Cs2KNaTe2 (Ibam)
functional: r2SCAN+rVV10
average QTAIM charge of Cs: 0.74 e
average QTAIM charge of K: 0.74 e
average QTAIM charge of Na: 0.82 e
average QTAIM charge of Te: -1.52 e

Co3Fe4 (C2/m)
functional: r²SCAN
average QTAIM charge of Fe: 0.16 e
average QTAIM charge of Co: -0.21 e

Cs3Ag2PuBr9 (P-3m1)
functional: r2SCAN+U
average QTAIM charge of Cs: 0.88 e
average QTAIM charge of Ag: 0.60 e
average QTAIM charge of Pu: 1.97 e
average QTAIM charge of Br: -0.64 e

Au3Ba5Ca (P2/m)
functional: r²SCAN
average QTAIM charge of Ba: 0.97 e
average QTAIM charge of Ca: 1.05 e
average QTAIM charge of Au: -1.96 e

Cs4Hf3Se14 (C2/c)
functional: r2SCAN+rVV10
average QTAIM charge of Cs: 0.81 e
average QTAIM charge of Hf: 2.02 e
average QTAIM charge of Se: -0.66 e

At2BrY (C2/m)
functional: r2SCAN+rVV10
average QTAIM charge of Y: 1.96 e
average QTAIM charge of At: -0.62 e
average QTAIM charge of Br: -0.72 e

CHf2InTi (P4/mmm)
functional: r²SCAN
average QTAIM charge of Hf: 1.35 e
average QTAIM charge of Ti: 1.21 e
average QTAIM charge of In: -1.49 e
average QTAIM charge of C: -2.42 e

K2La(NO3)5·2H2O (Fdd2)
functional: r²SCAN
average QTAIM charge of K: 0.91 e
average QTAIM charge of La: 2.29 e
average QTAIM charge of N: 0.90 e
average QTAIM charge of H: 0.63 e
average QTAIM charge of O: -0.65 e

Ni2MnTe3 (C2/m)
functional: r²SCAN
average QTAIM charge of Ni: 0.04 e
average QTAIM charge of Mn: 0.88 e
average QTAIM charge of Te: -0.32 e

CdF6TlV (Imma)
functional: r2SCAN+U
average QTAIM charge of Tl: 0.92 e
average QTAIM charge of Cd: 1.52 e
average QTAIM charge of V: 2.11 e
average QTAIM charge of F: -0.76 e

In11Mg9Ni4 (Cmmm)
functional: r²SCAN
average QTAIM charge of Mg: 1.49 e
average QTAIM charge of Ni: -0.84 e
average QTAIM charge of In: -0.91 e

CaMgPt2Al2 (P-3m1)
functional: r²SCAN
average QTAIM charge of Ca: 1.44 e
average QTAIM charge of Mg: 1.60 e
average QTAIM charge of Pt: -3.10 e
average QTAIM charge of Al: 1.58 e

La2PdSi3 (Fmmm)
functional: r²SCAN
average QTAIM charge of La: 1.52 e
average QTAIM charge of Pd: -1.14 e
average QTAIM charge of Si: -0.64 e

CuO6Pd3 (Cmmm)
functional: r2SCAN+U
average QTAIM charge of Cu: 1.26 e
average QTAIM charge of Pd: 1.33 e
average QTAIM charge of O: -0.87 e

Fe3Ga16Y4 (P4/mmm)
functional: r²SCAN
average QTAIM charge of Y: 1.54 e
average QTAIM charge of Fe: -0.19 e
average QTAIM charge of Ga: -0.35 e

Pd8Bi2Sb (C2/m)
functional: r²SCAN
average QTAIM charge of Pd: -0.22 e
average QTAIM charge of Bi: 0.56 e
average QTAIM charge of Sb: 0.64 e

C7H5CaNO5 (P2_1/c)
functional: r2SCAN+rVV10
average QTAIM charge of Ca: 1.67 e
average QTAIM charge of C: 0.66 e
average QTAIM charge of O: -1.29 e
average QTAIM charge of N: -1.32 e
average QTAIM charge of H: 0.30 e

MgRhRuTi (F-43m)
functional: r²SCAN
average QTAIM charge of Mg: 1.58 e
average QTAIM charge of Ti: 1.46 e
average QTAIM charge of Ru: -1.46 e
average QTAIM charge of Rh: -1.58 e

Cr4Te8V (P-3m1)
functional: r2SCAN+rVV10
average QTAIM charge of Cr: 0.96 e
average QTAIM charge of V: 1.13 e
average QTAIM charge of Te: -0.62 e

PbAl2(SeO3)4 (P1)
functional: r²SCAN
average QTAIM charge of Pb: 1.54 e
average QTAIM charge of Al: 2.61 e
average QTAIM charge of Se: 2.10 e
average QTAIM charge of O: -1.26 e

Ag2F7Zn2 (Fd-3m)
functional: r²SCAN
average QTAIM charge of Ag: 1.09 e
average QTAIM charge of Zn: 1.52 e
average QTAIM charge of F: -0.75 e

PtRuZr6 (I4/mmm)
functional: r²SCAN
average QTAIM charge of Zr: 0.60 e
average QTAIM charge of Ru: -1.62 e
average QTAIM charge of Pt: -1.99 e

Cl5MnNa2 (Cmcm)
functional: r2SCAN+U+rVV10
average QTAIM charge of Na: 0.88 e
average QTAIM charge of Mn: 1.61 e
average QTAIM charge of Cl: -0.68 e

InO4RbSi (P31c)
functional: r²SCAN
average QTAIM charge of Rb: 0.88 e
average QTAIM charge of In: 1.96 e
average QTAIM charge of Si: 3.32 e
average QTAIM charge of O: -1.54 e

NaBiMnF6 (P-31c)
functional: r2SCAN+U
average QTAIM charge of Na: 0.90 e
average QTAIM charge of Bi: 2.27 e
average QTAIM charge of Mn: 1.66 e
average QTAIM charge of F: -0.81 e

antiperovskite NNd3Pb (Pm-3m)
functional: r2SCAN+rVV10
average QTAIM charge of Nd: 1.28 e
average QTAIM charge of Pb: -1.92 e
average QTAIM charge of N: -1.91 e

As6HfSc2Sr3 (C2/m)
functional: r2SCAN+rVV10
average QTAIM charge of Sr: 1.39 e
average QTAIM charge of Sc: 1.68 e
average QTAIM charge of Hf: 1.86 e
average QTAIM charge of As: -1.56 e

LaIr3Si2 (P6/mmm)
functional: r²SCAN
average QTAIM charge of La: 1.69 e
average QTAIM charge of Ir: -1.22 e
average QTAIM charge of Si: 0.98 e

AlLa2Pt (Amm2)
functional: r²SCAN
average QTAIM charge of La: 1.24 e
average QTAIM charge of Pt: -2.53 e
average QTAIM charge of Al: 0.04 e

AuGeY (P6_3mc)
functional: r²SCAN
average QTAIM charge of Y: 1.78 e
average QTAIM charge of Au: -1.24 e
average QTAIM charge of Ge: -0.54 e

Cs2Ca(SeO3)2 (R-3m)
functional: r²SCAN
average QTAIM charge of Cs: 0.87 e
average QTAIM charge of Ca: 1.64 e
average QTAIM charge of Se: 1.96 e
average QTAIM charge of O: -1.22 e

Y2Te (Pnma)
functional: r2SCAN+rVV10
average QTAIM charge of Y: 0.89 e
average QTAIM charge of Te: -1.78 e